Calculated properties

crystal	space group	functional	calculated band gap [eV]
ordered Hg$_{0.8}$Cd$_{0.2}$S	R3m	HSE06+D3	0.67
WSn$_2$Cs$_2$N$_4$	R-3	HSE06 hybrid DFT	2.19